First-principles data

crystal, space group, case, theory, remark, highest optical phonon frequency at Γ [cm⁻¹]
ZnGa2SiAs4, "I-42m, No. 121", +1% biaxial strain in the (100) plane, PET-OMAD-S (machine-learned potential), without LO-TO splitting, 370